Task: estimate the r2SCAN+U result for K3Mn4F12 (Im-3m, no. 229).
Answer: ⟨V_Bader⟩(K) 17.9 Å3, ⟨V_Bader⟩(Mn) 9.1 Å3 and ⟨V_Bader⟩(F) 14.8 Å3

Task: estimate the DFT (r2SCAN) result for PaRuPH (P4/nmm, no. 129).
Answer: ⟨V_Bader⟩(Pa) 18.6 Å3, ⟨V_Bader⟩(Ru) 14.8 Å3, ⟨V_Bader⟩(P) 15.9 Å3 and ⟨V_Bader⟩(H) 5.6 Å3